amorphous indium gallium zinc oxide with an atomic ratio of In:Ga:Zn = 1:3:2, Zn atom (bonded to 4 O; 2.55 Å from the defect) at interstitial H (charge +1; as a hydroxyl; nearest metals Zn at 2.4 Å, Zn at 2.5 Å, In at 2.6 Å, Ga at 2.6 Å and In at 2.7 Å) by r2SCAN meta-GGA (remark: such values missed their lab check; a learned potential made the glass) -> C_Q(⁶⁷Zn) -10.2 MHz, asymmetry parameter of the nuclear quadrupole interaction 0.70
amorphous InGaZnO4 generated with a cooling rate of 270 K/ps, Zn atom (bonded to 5 O; 2.73 Å from the defect) at interstitial H (charge +1; as a hydroxyl; nearest metals Ga at 2.3 Å, Ga at 2.7 Å, Zn at 2.7 Å, In at 2.8 Å and Zn at 3.0 Å) by HSE06 on r2SCAN geometries (remark: such values missed their lab check; a learned potential made the glass) -> C_Q(⁶⁷Zn) 18.1 MHz
amorphous In-Zn oxide (In:Zn = 1:3), Zn atom (bonded to 5 O at 1.96 to 2.29 Å), defect-free, quenched sample 2 by LAK on r2SCAN geometries (remark: such values missed their lab check; a learned potential made the glass) -> C_Q(⁶⁷Zn) -17.3 MHz
a-In-Zn-O (cation ratio In:Zn = 1:5), Zn atom (bonded to 4 O at 1.92 to 2.09 Å), defect-free quenched configuration #1 by HSE06 on r2SCAN geometries (remark: such values missed their lab check; a learned potential made the glass) -> C_Q(⁶⁷Zn) 17.3 MHz
amorphous indium gallium zinc oxide with an atomic ratio of In:Ga:Zn = 1:1:2, Zn atom (bonded to 4 O; 3.01 Å from the defect) at an O vacancy holding one H (charge -1; as H on metal; the missing O was bonded to 2 Ga and 1 Zn; nearest metals Ga at 1.6 Å, Zn at 2.0 Å, In at 3.0 Å, Zn at 3.2 Å and Zn at 3.4 Å) by HSE06 on r2SCAN geometries (remark: such values missed their lab check; a learned potential made the glass; it may ionize in a larger cell; metals trap two of the electrons, and in HSE06 such forms are almost never as stable as charge +1; includes a lasting rearrangement of the glass) -> C_Q(⁶⁷Zn) 32.7 MHz
a-In-Zn-O (cation ratio In:Zn = 2:1), Zn atom (neighbours O at 2.04, 2.04, 2.06, 2.25 and 2.30 Å; nearest metal In at 3.01 Å; 2.76 Å from the defect) at interstitial H (charge +1; as a hydroxyl; nearest metals Zn at 2.4 Å, In at 2.7 Å, In at 2.7 Å, Zn at 2.8 Å and In at 2.9 Å) by r2SCAN meta-GGA (remark: such values missed their lab check; a learned potential made the glass; includes a lasting rearrangement of the glass; the sign means little, as η is near 1) -> C_Q(⁶⁷Zn) 20.1 MHz, asymmetry parameter of the nuclear quadrupole interaction 0.93
amorphous Ga-Zn oxide (Ga:Zn = 1:2), Zn atom (bonded to 4 O at 1.94 to 2.16 Å), defect-free, quenched sample 1 by LAK on r2SCAN geometries (remark: such values missed their lab check; a learned potential made the glass) -> C_Q(⁶⁷Zn) -12.3 MHz
amorphous In-Ga-Zn oxide (In:Ga:Zn = 1:3:6), Zn atom (bonded to 4 O; 3.75 Å from the defect) at an O vacancy (charge +2; the missing O was bonded to 1 In, 2 Ga and 1 Zn; nearest metals Zn at 2.3 Å, In at 2.6 Å, Ga at 2.8 Å, Ga at 2.9 Å and Ga at 3.1 Å) by r2SCAN meta-GGA (remark: such values missed their lab check; a learned potential made the glass) -> C_Q(⁶⁷Zn) 42.0 MHz, asymmetry parameter of the nuclear quadrupole interaction 0.11